Simulation summary

[DFT (PBEsol)] L12 Cu3Ag (Pm-3m), -2% biaxial strain in the (001) plane (remark: doubtful): average electron speed at the Fermi level = 8.348 10⁵ m/s
[LDA (VWN)] CuNiHf2 (Amm2, orthorhombic), (010) plane strained biaxially by +1.6%: average electron speed at the Fermi level = 2.139 10⁵ m/s
[optB88-vdW] BiIn (P4/nmm, tetragonal): average electron speed at the Fermi level = 6.210 10⁵ m/s
[revPBE] InSn (P63/mmc) (remark: doubtful): average electron speed at the Fermi level = 9.756 10⁵ m/s, structural energy difference relative to the Cmme form = 77.94 meV atom⁻¹
[DFT (PBE)] NiPtFe (I4mm, tetragonal): average electron speed at the Fermi level = 2.927 10⁵ m/s, highest spin magnetic moment among all atomic sites = 2.985 μ_B
[optB86b-vdW] HfZrN2 (P-6m2), +0.5% uniaxial strain along [1-100] (remark: doubtful): average electron speed at the Fermi level = 4.623 10⁵ m/s
[WC] HoB2 (P6/mmm, hexagonal), (0001) plane strained biaxially by -1%: average electron speed at the Fermi level = 0.529 10⁵ m/s, highest spin magnetic moment among all atomic sites = 3.780 μ_B
[WC] B11 AgTi (remark: doubtful): average electron speed at the Fermi level = 3.473 10⁵ m/s
[LAK] NbMoN2 (P4/mmm, tetragonal) (remark: doubtful): average electron speed at the Fermi level = 5.509 10⁵ m/s
[DFT (PBEsol)] TiS2 (P-3m1), +1.5% biaxial strain in the (0001) plane: average electron speed at the Fermi level = 3.146 10⁵ m/s
[rSCAN] AuCu3-type Sn3Th (Pm-3m, cubic) (remark: doubtful): average electron speed at the Fermi level = 5.813 10⁵ m/s
[DFT (PBE)] AlCo (R-3m, rhombohedral): average electron speed at the Fermi level = 2.622 10⁵ m/s, spin polarization around the Fermi energy = -43.52 %, highest spin magnetic moment among all atomic sites = 1.409 μ_B
[DFT (PBEsol)] In2NSb (R3m), -1.5% uniaxial strain along [11-20] (remark: doubtful): average electron speed at the Fermi level = 5.271 10⁵ m/s
[DFT (LDA)] Ni2CoFe (Cm, monoclinic): average electron speed at the Fermi level = 2.595 10⁵ m/s, highest spin magnetic moment among all atomic sites = 2.353 μ_B
[DFT (LDA)] AlGaNSb (R3m, rhombohedral) (remark: doubtful): average electron speed at the Fermi level = 9.215 10⁵ m/s
[RPBE] NiPtCoFe (Pmmm, orthorhombic), under uniaxial strain of +0.75% in the [010] direction (remark: doubtful): average electron speed at the Fermi level = 3.846 10⁵ m/s